Computed values

r2SCAN gives La2Y3PdPt [P-1] (+1.5% biaxial strain in the (001) plane) a computed band gap of 0.00 eV.

HSE06+D3(BJ) predicts that orthorhombic Ti₂H₃Br₃ [Amm2, no. 38] has a computed band gap of 0.00 eV.

rSCAN gives orthorhombic BaCaPb [Pnma, no. 62] a computed band gap of 0.42 eV.

HSE06 gives CaZnSn [P63/mmc] a computed band gap of 0.00 eV.

r2SCAN predicts that tetragonal Pb₂ZrSnO₆ [P4/mmm, no. 123] has a computed band gap of 2.87 eV.

r2SCAN gives monoclinic Sr₃Ga₂As₄ [C2/m, no. 12] (+0.5% axial strain in the [010] direction) a computed band gap of 0.00 eV.

PBEsol+DMFT gives rhombohedral ZnMn₂CrO₆ [R3, no. 146] (+1.5% biaxial (0001) strain at constant perpendicular cell length) a computed band gap of 0.31 eV.

r2SCAN+SOC gives orthorhombic MnB [Cmcm, no. 63] a computed band gap of 0.00 eV. In experiments on MnB (Pnma), the band gap is 0 eV (a metal, no gap).

PBEsol+DMFT predicts that cubic Mo₄GaTe₄Se₄ [F4̄3m, no. 216] has a computed band gap of 0.00 eV.

PBEsol gives monoclinic Sn₄PbHgSe₆ [C2/m, no. 12] a computed band gap of 0.00 eV.

HSEsol predicts that GeSi5 [P-3m1] has a computed band gap of 0.84 eV.

DD-RSH-CAM predicts that tetragonal NaCaIrH₆ [P4/nmm, no. 129] (under biaxial strain of +1.6% in the (001) plane) has a computed band gap of 5.89 eV.

OFR2 predicts that monoclinic C₂₆H₁₆O₂ [P2₁/c, no. 14] (under biaxial strain of +2% in the (010) plane) has a computed band gap of 1.90 eV.

B3PW91 gives tetragonal CdHg₄Se₅ [I4̄, no. 82] a computed band gap of 0.32 eV.

SOGGA gives Ni8PdAuSn2 [P-1] (at 5 GPa) a computed band gap of 0.00 eV.

HSE06 gives Cu4Al2InBS8 [C2] (+0.5% biaxial strain in the (001) plane) a computed band gap of 2.66 eV.